According to r2SCAN, monoclinic Au7InO4 (C2/m) has a bulk modulus of 80 GPa.

At the EAM (force field) level, trigonal Al2NiTi (P3m1) shows a bulk modulus of 80 GPa.

According to PET-OMat-S (machine-learned potential), trigonal CuRhCs4C4 (P-3m1) has a bulk modulus of 30 GPa.

According to LDA, trigonal AlCu2ScO4 (P-3m1) has a bulk modulus of 174 GPa.

According to SevenNet-l3i5 (machine-learned potential), orthorhombic ordered Mg0.4Hg0.6S (Imm2) has a bulk modulus of 47 GPa.

According to GFN1-xTB (tight binding), ZrTi4N5 (I4/m) has a bulk modulus of 230 GPa.

According to PBEsol, cubic In2RhLi (Fm-3m) has a bulk modulus of 105 GPa.

At the SevenNet-l3i5 (machine-learned potential) level, cubic SnAg3 (Pm-3m) shows a bulk modulus of 74 GPa.

According to PET-OMAD-S (machine-learned potential), monoclinic Pt3TiSi4 (Pm) has a bulk modulus of 171 GPa.

According to PBEsol, osbornite (TiN) has a bulk modulus of 301 GPa. Experiment gives it a bulk modulus of 318 GPa (rock-salt).

At the PET-OMAD-S (machine-learned potential) level, monoclinic In6Te7 (P21/m) shows a bulk modulus of 32 GPa.

According to rVV10, hexagonal ordered W0.75Mo0.25Se2 (P-6m2) (using the W3MoS8 cell parameters) has a bulk modulus of 112 GPa.

At the PET-MAD-S 1.6 (machine-learned potential) level, trigonal VTaN2 (P3m1) shows a bulk modulus of 243 GPa.

At the Stillinger-Weber (force field) level, HgZnSTe (P3m1) shows a bulk modulus of 75 GPa.

According to SevenNet-l3i5 (machine-learned potential), tetragonal NbRuSr2O6 (P4/mmm) has a bulk modulus of 165 GPa.

At the PET-OMAD-S (machine-learned potential) level, PdSi (P213) shows a bulk modulus of 170 GPa.

According to SevenNet-l3i5 (machine-learned potential), rhombohedral Al2Y2ScN5 (R3m) has a bulk modulus of 141 GPa.

According to PET-MAD-S 1.6 (machine-learned potential), rhombohedral ordered ZrSSe0.25Te0.75 (R3m) has a bulk modulus of 38 GPa.

At the PBEsol level, face-centered cubic Pt shows a bulk modulus of 290 GPa. When Pt (Fm-3m) is measured, the bulk modulus is 277 GPa (298 K).

According to r2SCAN, cubic PtZrGe (F-43m) has a bulk modulus of 158 GPa.

According to PET-MAD-S 1.6 (machine-learned potential), TaMoN2 (Pmm2) has a bulk modulus of 246 GPa.

At the PBEsol level, tetragonal CdSrO2 (P4/mmm) shows a bulk modulus of 93 GPa.

According to PET-OMat-S (machine-learned potential), ScAuCdAl (F-43m) has a bulk modulus of 86 GPa.

According to PBEsol, rhombohedral BiLiO3 (R-3c) has a bulk modulus of 116 GPa.

At the GFN1-xTB (tight binding) level, tetragonal AgCuCl2 (P-4m2) (remark: doubtful: it relaxed to a cell whose proportions differ from the given one's by over 8%) shows a bulk modulus of 51 GPa.

According to PET-MAD-S 1.6 (machine-learned potential), tetragonal ordered NaAgSe0.5Te0.5 (P4mm) has a bulk modulus of 35 GPa.

According to PET-MAD-S 1.6 (machine-learned potential), InGa4P2Bi3 (R3m) has a bulk modulus of 50 GPa.

According to PET-OMAD-S (machine-learned potential), AuLiZn2 (Fm-3m) (on the lattice of AuScZn2) has a bulk modulus of 54 GPa.

According to PBEsol, cubic AuS (Fm-3m) has a bulk modulus of 126 GPa.

At the PBEsol level, orthorhombic ordered TiGa0.5Al0.5 (Cmmm) shows a bulk modulus of 126 GPa.

According to PET-OMat-S (machine-learned potential), hexagonal NiIrSi (P63/mmc) has a bulk modulus of 248 GPa.

At the SevenNet-0 (machine-learned potential) level, trigonal Sn6Ni2Co (P-3m1) shows a bulk modulus of 84 GPa.